DFT results

| Compound | Space group | Method | Result |
|---|---|---|---|
| Sc₂Au₄ZnGa | R-3m | r2SCAN meta-GGA | states at Fermi level with spin-orbit coupling 0.42 per eV per atom |
| CaNiRuGe₂ | I-4m2 | r2SCAN meta-GGA | shear modulus 63.4 GPa; Young's modulus 159 GPa; Poisson ratio 0.25; density 6.69 g/cm³; hydrostatic bulk modulus 106 GPa; universal anisotropy index 0.17 |
| Ag2CdSnSeS3 | Cm | GW (G0W0@r2SCAN) | quasiparticle weight at valence top 0.74; quasiparticle weight at conduction bottom 0.78 |
| Cs₂KTmF₆ | Fm-3m | r2SCAN meta-GGA | nearest neighbours (Tm–F) 2.12 Å; nearest neighbours (K–F) 2.56 Å; nearest neighbours (Cs–F) 3.32 Å |
| Li₂BaAsH | Cmcm | r2SCAN meta-GGA | distance to the next valence band 0.09 eV |
| Au₈InGa₂ | C2/m | r2SCAN meta-GGA | resistivity times mean free path along worst axis 16.0 ×10⁻¹⁶ Ω m² |
| Ag₂FeSn₃Se₈ | R-3m | r2SCAN meta-GGA | bulk over shear modulus 2.97; longitudinal sound speed 3.80 km/s; transverse sound speed 1.83 km/s; mean sound speed 2.06 km/s; Debye temperature 209 K; minimum lattice thermal conductivity 0.48 W/(m K) |
| Cu₃Cr(PO₄)₄ | Pm | r2SCAN+U | mean Bader charge (Cu) 1.39 e; mean Bader charge (Cr) 2.13 e; mean Bader charge (P) 3.87 e; mean Bader charge (O) -1.36 e |